crystal & case & functional & remark & result \\
\hline
an adlayer of OH on Si-terminated MnP-type RhSi(011) (axes b < a < c) & 1.58 nm² cell & rev-vdW-DF2 & not checked against measurements; the surface itself rearranges; at best metastable in rev-vdW-DF2 & adlayer formation energy per adsorbate at 13.9/nm², with gaseous H$_2$O and H$_2$ as reference states -0.62 eV \\
SiF overlayer on NiSi(111) with both Ni and Si exposed & supercell area of 1.16 nm² & rev-vdW-DF2 & not checked against measurements & integral formation energy per adsorbate at 0.9 nm⁻² coverage, vs. HF(g), SiH$_4$(g) and H$_2$(g) -2.05 eV; integral formation energy per adsorbate at 3.5 nm⁻² coverage, vs. HF(g), SiH$_4$(g) and H$_2$(g) -1.79 eV; integral formation energy per adsorbate at 6.9 nm⁻² coverage, vs. HF(g), SiH$_4$(g) and H$_2$(g) -1.55 eV; integral formation energy per adsorbate at 8.6 nm⁻² coverage, vs. HF(g), SiH$_4$(g) and H$_2$(g) -1.49 eV; integral formation energy per adsorbate at 10.4 nm⁻² coverage, vs. HF(g), SiH$_4$(g) and H$_2$(g) -1.47 eV; integral formation energy per adsorbate at 13.0 nm⁻² coverage, vs. HF(g), SiH$_4$(g) and H$_2$(g) -1.17 eV \\
an adlayer of CH3O on Si-terminated tetragonal MoSi2(112) & 1.24 nm² cell & r²SCAN+rVV10//rev-vdW-DF2 & not checked against measurements & integral formation energy per adsorbate at 0.8 nm⁻² coverage, vs. CH$_4$(g), H$_2$O(g) and H$_2$(g) -0.34 eV; integral formation energy per adsorbate at 2.4 nm⁻² coverage, vs. CH$_4$(g), H$_2$O(g) and H$_2$(g) -0.28 eV; integral formation energy per adsorbate at 4.8 nm⁻² coverage, vs. CH$_4$(g), H$_2$O(g) and H$_2$(g) -0.23 eV \\
an adlayer of atomic C on Si-terminated NiSi2(111) & 1.15 nm² cell & r²SCAN+rVV10//rev-vdW-DF2 & not checked against measurements; the surface itself rearranges & adlayer formation energy per adsorbate at 8.7/nm², with gaseous CH$_4$ and H$_2$ as reference states 2.66 eV; adlayer formation energy per adsorbate at 9.5/nm², with gaseous CH$_4$ and H$_2$ as reference states 2.66 eV; adlayer formation energy per adsorbate at 10.4/nm², with gaseous CH$_4$ and H$_2$ as reference states 2.70 eV \\
an adlayer of atomic P on Si-terminated IrSi(011) (axes b < a < c) & 1.57 nm² cell & RPBE//rev-vdW-DF2 & not checked against measurements; the surface itself rearranges & adlayer formation energy per adsorbate at 16.5/nm², with gaseous PH$_3$ and H$_2$ as reference states -0.09 eV \\
adlayer of TiCp on Al-terminated Al3Ti(110) & supercell area of 1.4 nm² & optB88-vdW//rev-vdW-DF2 & not checked against measurements & ΔE$_f$ per adsorbate at 0.7 nm^-2 vs. Ti(s), CH$_4$(g), H$_2$(g), mean 3.93 eV; ΔE$_f$ per adsorbate at 2.1 nm^-2 vs. Ti(s), CH$_4$(g), H$_2$(g), mean 3.94 eV; ΔE$_f$ per adsorbate at 2.9 nm^-2 vs. Ti(s), CH$_4$(g), H$_2$(g), mean 3.92 eV; ΔE$_f$ per adsorbate at 3.6 nm^-2 vs. Ti(s), CH$_4$(g), H$_2$(g), mean 4.13 eV \\
an adlayer of atomic Si on Si-terminated PtSi(011) (axes b < a < c) & 1.58 nm² cell & rev-vdW-DF2 & not checked against measurements; the surface itself rearranges; lies above a mixture of thinner and denser layers in rev-vdW-DF2 & adlayer formation energy per adsorbate at 7.6/nm², with gaseous SiH$_4$ and H$_2$ as reference states -0.14 eV \\
Al-terminated RuAl(100) with an adlayer of H atoms & supercell area of 1.07 nm² & r²SCAN+rVV10//rev-vdW-DF2 & not checked against measurements; lies above a mixture of thinner and denser layers in rev-vdW-DF2 & mean formation energy per adsorbate at 3.7 per nm², against H$_2$(g) -0.21 eV; mean formation energy per adsorbate at 7.4 per nm², against H$_2$(g) -0.23 eV; mean formation energy per adsorbate at 11.2 per nm², against H$_2$(g) -0.26 eV; mean formation energy per adsorbate at 14.9 per nm², against H$_2$(g) -0.26 eV \\
SiH/Ir(211) & supercell area of 1.09 nm² & RPBE//rev-vdW-DF2 & - & adlayer formation energy per adsorbate at 0.9/nm², with gaseous SiH$_4$ and H$_2$ as reference states -2.41 eV; adlayer formation energy per adsorbate at 3.7/nm², with gaseous SiH$_4$ and H$_2$ as reference states -2.22 eV; adlayer formation energy per adsorbate at 5.5/nm², with gaseous SiH$_4$ and H$_2$ as reference states -1.97 eV; adlayer formation energy per adsorbate at 7.3/nm², with gaseous SiH$_4$ and H$_2$ as reference states -1.79 eV; adlayer formation energy per adsorbate at 9.1/nm², with gaseous SiH$_4$ and H$_2$ as reference states -1.62 eV; adlayer formation energy per adsorbate at 11.0/nm², with gaseous SiH$_4$ and H$_2$ as reference states -1.44 eV \\
adlayer of EtCp on Si-terminated CoSi2(111) & supercell area of 1.49 nm² & r²SCAN+rVV10//rev-vdW-DF2 & not checked against measurements; lies above a mixture of thinner and denser layers in rev-vdW-DF2 & adlayer formation energy per adsorbate at 3.4/nm², with gaseous CH$_4$ and H$_2$ as reference states 7.44 eV \\
adsorbed layer of (CH$_3$)$_3$CN on Al-terminated Al$_3$Ta(110) & supercell area of 1.86 nm² & optB88-vdW//rev-vdW-DF2 & not checked against measurements; the surface itself rearranges; at best metastable in rev-vdW-DF2; may be far too high, as forms that rebuild the surface were set aside & integral formation energy per adsorbate at 5.4 nm⁻² coverage, vs. CH$_4$(g), NH$_3$(g) and H$_2$(g) 3.74 eV \\
Si-terminated NbSi$_2$(10$\bar{1}$2) with an adlayer of Nb atoms & supercell area of 1.53 nm² & optB88-vdW//rev-vdW-DF2 & not checked against measurements; the surface itself rearranges; at best metastable in rev-vdW-DF2; lies above a mixture of thinner and denser layers in rev-vdW-DF2; may be far too high, as forms that rebuild the surface were set aside & adlayer formation energy per adsorbate at 11.7/nm², with bulk Nb as the reference state 0.33 eV \\
Al(CH$_3$)/Mo(321) & supercell area of 1.11 nm² & r²SCAN+rVV10//rev-vdW-DF2 & not checked against measurements & ΔE$_f$ per adsorbate at 0.9 nm^-2 vs. Al(s), CH$_4$(g), H$_2$(g), mean -1.28 eV; ΔE$_f$ per adsorbate at 3.6 nm^-2 vs. Al(s), CH$_4$(g), H$_2$(g), mean -1.25 eV; ΔE$_f$ per adsorbate at 4.5 nm^-2 vs. Al(s), CH$_4$(g), H$_2$(g), mean -1.21 eV; ΔE$_f$ per adsorbate at 5.4 nm^-2 vs. Al(s), CH$_4$(g), H$_2$(g), mean -1.17 eV; ΔE$_f$ per adsorbate at 8.1 nm^-2 vs. Al(s), CH$_4$(g), H$_2$(g), mean -1.09 eV; ΔE$_f$ per adsorbate at 9.0 nm^-2 vs. Al(s), CH$_4$(g), H$_2$(g), mean -0.97 eV \\
atomic chlorine adsorbed as a layer on Co/Si-terminated CoSi(100) & supercell area of 1.17 nm² & r²SCAN+rVV10//rev-vdW-DF2 & not checked against measurements; the surface itself rearranges; the slab's lower magnetic state isn't used & mean formation energy per adsorbate at 8.5 per nm², against Cl$_2$(g) -1.85 eV; mean formation energy per adsorbate at 10.2 per nm², against Cl$_2$(g) -1.68 eV; mean formation energy per adsorbate at 11.1 per nm², against Cl$_2$(g) -1.54 eV; mean formation energy per adsorbate at 13.7 per nm², against Cl$_2$(g) -1.20 eV \\
an adlayer of atomic I on Al/Ni-terminated NiAl(110) & 0.94 nm² cell & r²SCAN+rVV10//rev-vdW-DF2 & not checked against measurements & mean formation energy per adsorbate at 7.5 per nm², against I2(g) -1.53 eV; mean formation energy per adsorbate at 8.5 per nm², against I2(g) -1.40 eV \\
(CH$_3$)$_3$CN/W(110) & supercell area of 1.78 nm² & RPBE//rev-vdW-DF2 & not checked against measurements & integral formation energy per adsorbate at 3.9 nm⁻² coverage, vs. CH$_4$(g), NH$_3$(g) and H$_2$(g) 3.50 eV \\
layer of CH$_3$O adsorbed on the silicon-terminated (021) face of C49-TiSi$_2$ (indexed with a < c < b) & supercell area of 1.36 nm² & optB88-vdW//rev-vdW-DF2 & not checked against measurements; the surface itself rearranges & integral formation energy per adsorbate at 8.8 nm⁻² coverage, vs. CH$_4$(g), H$_2$O(g) and H$_2$(g) -0.06 eV; integral formation energy per adsorbate at 9.6 nm⁻² coverage, vs. CH$_4$(g), H$_2$O(g) and H$_2$(g) 0.01 eV \\
adlayer of atomic Si on Si-terminated TiSi(210) (axes b < c < a) & supercell area of 0.97 nm² & r²SCAN+rVV10//rev-vdW-DF2 & not checked against measurements; lies above a mixture of thinner and denser layers in rev-vdW-DF2 & adlayer formation energy per adsorbate at 4.1/nm², with gaseous SiH$_4$ and H$_2$ as reference states -0.09 eV; adlayer formation energy per adsorbate at 6.2/nm², with gaseous SiH$_4$ and H$_2$ as reference states -0.07 eV; adlayer formation energy per adsorbate at 8.2/nm², with gaseous SiH$_4$ and H$_2$ as reference states -0.07 eV; adlayer formation energy per adsorbate at 10.3/nm², with gaseous SiH$_4$ and H$_2$ as reference states -0.13 eV; adlayer formation energy per adsorbate at 12.3/nm², with gaseous SiH$_4$ and H$_2$ as reference states -0.12 eV \\
CH$_3$O/γ-TiAl(110) (Al-terminated) & supercell area of 1.37 nm² & optB88-vdW//rev-vdW-DF2 & not checked against measurements; the surface itself rearranges; at best metastable in rev-vdW-DF2; may be far too high, as forms that rebuild the surface were set aside & integral formation energy per adsorbate at 11.7 nm⁻² coverage, vs. CH$_4$(g), H$_2$O(g) and H$_2$(g) -0.06 eV; integral formation energy per adsorbate at 13.1 nm⁻² coverage, vs. CH$_4$(g), H$_2$O(g) and H$_2$(g) 0.18 eV \\
an adlayer of Cp on N/Ti-terminated TiN(100) & 1.34 nm² cell & r²SCAN+rVV10//rev-vdW-DF2 & not checked against measurements & adlayer formation energy per adsorbate at 0.7/nm², with gaseous CH$_4$ and H$_2$ as reference states 5.29 eV; adlayer formation energy per adsorbate at 1.5/nm², with gaseous CH$_4$ and H$_2$ as reference states 5.28 eV; adlayer formation energy per adsorbate at 2.2/nm², with gaseous CH$_4$ and H$_2$ as reference states 5.27 eV; adlayer formation energy per adsorbate at 3.0/nm², with gaseous CH$_4$ and H$_2$ as reference states 5.37 eV; adlayer formation energy per adsorbate at 3.7/nm², with gaseous CH$_4$ and H$_2$ as reference states 5.85 eV; adlayer formation energy per adsorbate at 4.5/nm², with gaseous CH$_4$ and H$_2$ as reference states 6.27 eV \\
overlayer of CH$_3$C species on the ScSi(010) slab terminated by both Sc and Si atoms (bulk axes c < a < b) & supercell area of 1.16 nm² & RPBE//rev-vdW-DF2 & not checked against measurements & adlayer formation energy per adsorbate at 6.0/nm², with gaseous CH$_4$ and H$_2$ as reference states 2.78 eV; adlayer formation energy per adsorbate at 6.9/nm², with gaseous CH$_4$ and H$_2$ as reference states 2.86 eV; adlayer formation energy per adsorbate at 7.7/nm², with gaseous CH$_4$ and H$_2$ as reference states 2.99 eV; adlayer formation energy per adsorbate at 8.6/nm², with gaseous CH$_4$ and H$_2$ as reference states 3.12 eV \\
Si-terminated TaSi$_2$(10$\bar{1}$2) with an adlayer of F atoms & supercell area of 1.53 nm² & r²SCAN+rVV10//rev-vdW-DF2 & not checked against measurements; the surface itself rearranges; may be far too high, as forms that rebuild the surface were set aside & mean formation energy per adsorbate at 15.7 per nm², against F$_2$(g) -4.07 eV; mean formation energy per adsorbate at 19.6 per nm², against F$_2$(g) -4.05 eV \\
adlayer of MoCp on Mo/N-terminated β-Mo2N(001) & supercell area of 1.08 nm² & r²SCAN+rVV10//rev-vdW-DF2 & not checked against measurements; lies above a mixture of thinner and denser layers in rev-vdW-DF2 & ΔE$_f$ per adsorbate at 1.9 nm^-2 vs. Mo(s), CH$_4$(g), H$_2$(g), mean 5.40 eV \\
atomic nitrogen overlayer on the nickel (111) surface & supercell area of 0.85 nm² & r²SCAN+rVV10//rev-vdW-DF2 & not checked against measurements; the surface itself rearranges & mean formation energy per adsorbate at 9.4 per nm², against N$_2$(g) -0.09 eV \\